We ran DFT-r2SCAN on lithium in place of an zirconium atom in amorphous Ni₅₀Zr₅₀ (averaged over the different sites) (remark: not checked against measurements; a learned potential made the glass; only 1 site gave a value; sites were chosen for an easy hop of the host's atom) and found that its binding energy to a neighboring Zr vacancy (positive = attractive) is -0.15 eV and its energy barrier for hopping into an adjacent Zr vacancy is 0.07 eV.

When Cl replacing N at the (101̄2) twin boundary in TaN with the WC structure (solute concentration at the boundary of 1 atom/0.69 nm²) is calculated with DFT-r2SCAN (remark: not checked against measurements), the Rice-Wang strengthening energy per solute atom (positive = strengthening, negative = embrittling), solute in its most stable site on either fracture surface is -4.22 eV, the ΔW_sep per unit area with the solute on its preferred fracture surface, at the most stable site is -0.98 J/m^2 and the ΔE_seg,surf vs substitutional site in bulk TaN, most stable site on either fracture surface, negative if bound is -6.88 eV.

When a freestanding NW (wire axis ∥ [001], D = 0.42 nm) of ZrSi₂ (zirconium disilicide) (space group Cmcm) (3 atoms per unit cell, composition ZrSi₂, competing magnetic state with local moments up to 0.45 μ_B summing to 0.47 μ_B) is calculated with RPBE on rescaled r2SCAN geometries, the ΔE per 3-atom cell with respect to the magnetic configuration with moments of up to 0.73 μB totalling 0.73 μB is 0.027 eV.

We ran DFT-r2SCAN on Ge on Al's site next to Zn on Al's site in wurtzite AlN (space group P63mc) (in its lowest form at each charge) (remark: not checked against measurements) and found that its transition level ε(+1/0) measured from the VBM is 0.12 eV, its pressure coefficient of the (+1/0) charge transition level with respect to the valence band edge is 1 meV/GPa and its shift per unit pressure of the (+1/0) trap depth measured from the conduction band edge, EC − ET is 41 meV/GPa.

We ran LAK on r2SCAN geometries on ZnSe (F-43m) with Br on 1.56% of the Se sites (3.4×10²⁰ cm⁻³) (periodic array of neutral dopants, at the undoped r2SCAN lattice, no spin-orbit coupling) (remark: not checked against measurements) and found that its free-electron density normalized to the dopant density (n/N_dop) is 1.

When S at the Σ5 (310)[001] symmetric tilt grain boundary in bcc W (1.26 solute atoms per nm²) is calculated with DFT-r2SCAN (remark: this method missed its lab check), the E_seg at the most stable site (reference: most stable site in bulk W, negative = bound) is -3.02 eV.

When B replacing Si neighboring C replacing N (B_Si–C_N) in β-silicon nitride (N site in a shell of 3 Si, mean radius 1.74 Å, charge states -1 and -2 with net moments of 1 μB and 0 μB respectively, the -1 state being metastable) is calculated with DFT-r2SCAN (remark: the pair isn't bound at some charges; such energies were too low in their lab check), the vertical luminescence energy for conduction-band electron capture, initial defect charge -1 is 1.72 eV, the E_abs for electron photoemission to the conduction band from q = -2 (vertical) is 3.23 eV, the vertical luminescence energy for valence-band hole capture, initial defect charge -2 is 1.75 eV and the vertical photoionisation energy for hole release from charge state -1 is 3.27 eV.

When Ca replacing Hf neighboring N replacing O (Ca_Hf–N_O) in monoclinic hafnia (charge 0, spin 1/2, on the O site with 3 Hf at a mean 2.08 Å, about C1 symmetry, nucleus: Ca with 6 O at 2.18 to 2.38 Å and 1 N at 2.43 Å, part of the defect, 2.43 Å from the atom with the most spin) is calculated with r2SCAN on HSE06 geometries, the ⁴³Ca quadrupolar coupling constant CQ is -3.91 MHz and the local spin population from Voronoi analysis is 0.027 electrons.

When the recoil ejection of Al2Cl5 from the surface of hydroxylated α-Al2O3(0001), with 15.3 bridging OH per nm², then modified (OH replaced by Cl: 15.3 per nm²) (outward normal recoil of the entire Al₂Cl₅ group, E = 3.395 eV (2 Al-Cl bonds to the substrate, Al depth 1.71 Å from the topmost atom), 1.37 nm² lateral cell, 0 K, 1 trajectory, ejected fragment = kicked atoms + ligands carried along − any that split off) is calculated with r2SCAN molecular dynamics, the height gained by the departing fragment at t = 32.04 fs is 0.53 angstrom, the height gained by the departing fragment at t = 65.04 fs is 1.03 angstrom, the height gained by the departing fragment at t = 98.04 fs is 1.50 angstrom, the height gained by the departing fragment at t = 137.04 fs is 2.02 angstrom, the height gained by the departing fragment at t = 176.04 fs is 2.51 angstrom and the height gained by the departing fragment at t = 218.04 fs is 3.00 angstrom.

We ran RPBE at r2SCAN's lattice on a C-on-Si antisite defect neighboring Cl replacing C (C_Si–Cl_C) in 4H-silicon carbide (space group P6₃mc) (4H polytype, charge 0, Cs symmetry, atom: the defect's C, with 3 C as neighbours) and found that its highest single-atom vibrational wavenumber with all other atoms frozen is 767 cm⁻¹.

When an antiparallel bilayer of boron phosphide in Ab Ba stacking (sites lettered from the bottom, anions in capitals) is calculated with rev-vdW-DF2 with spin-orbit coupling (remark: not checked against measurements), the theoretical band-gap energy is 0.90 eV.

When an In atom (with a share of the trapped electrons; neighbours O at 2.15, 2.17, 2.20, 2.21 and 2.39 Å; nearest metal In at 2.87 Å; 6.51 Å from the defect) at interstitial H (charge -1; as a hydroxyl; nearest metals Ga at 2.4 Å, Ga at 2.4 Å, In at 3.0 Å, In at 3.0 Å and Zn at 3.3 Å) in In-Ga-Zn oxide (amorphous, 3:1:1 metal atomic ratio) is calculated with r2SCAN ΔSCF (remark: not checked against measurements; a learned potential made the glass; metals trap two of the electrons, and in HSE06 such forms are almost never as stable as charge +1; includes a lasting rearrangement of the glass; without the cell's charged background, about 0.2 eV higher per unit of positive charge), the indium 3d core-level binding energy minus its mean value in the film without defects is -0.32 eV.